Computed values

According to PET-OMat-S (machine-learned potential), Mn₃Ga₄ in R-3m, no. 166 has a Hill shear modulus of 35.88 GPa, a VRH Young's modulus of 91.26 GPa, a single-crystal elastic constant C11 of 159.3 GPa, a single-crystal elastic constant C12 of 77.58 GPa, a single-crystal elastic constant C13 of 30.08 GPa and a single-crystal elastic constant C33 of 73.29 GPa. At the PBEsol level, AuHgS in C2/m, no. 12 shows a Hill shear modulus of 5.93 GPa, a VRH Young's modulus of 16.84 GPa, a ν (Hill average) of 0.421, a longitudinal sound velocity vl (polycrystalline) of 2.083 km s⁻¹, a S-wave velocity of the polycrystalline material of 0.769 km s⁻¹ and an elastic Debye temperature θD of 90.43 K.